Computed values

a regular In-O bond near the interface of amorphous SiO2 on amorphous InGaZnO4 (model 2), 0.4 Å into the amorphous SiO2 from interface 1, total charge 0, reaction: In-O + H2O → In-OH + H-O
functional: HISS
remark: one path at one site in one model; the bonds that change differ from those named; an end point may not be fully relaxed; may include a change elsewhere in the stack; not checked against measurements
activation energy of the reverse reaction: 0.27 eV